First-principles data

Compound & System & Method & (+/0) defect level above the top of the valence band [eV] & (+/0) defect level below the bottom of the conduction band [eV] & (0/2-) defect level above the top of the valence band [eV] & (0/2-) defect level below the bottom of the conduction band [eV] \\
\hline
m-HfO$_2$ & Mg-on-Hf substitution & hybrid DFT (HSE06) & 0.83 & 4.88 & 1.26 & 4.46 \\